Computed values

Compound; Space group; Case; Theory; Strain energy per atom [meV per atom]; Mean in-plane stress σ_∥ (positive = tensile) [GPa]
monoclinic HfTa2Nb3C6; Cm; (100)-plane biaxial strain: +3%, cell clamped out of plane; PET-MAD-S 1.6 (machine-learned potential); 35.65; 16.30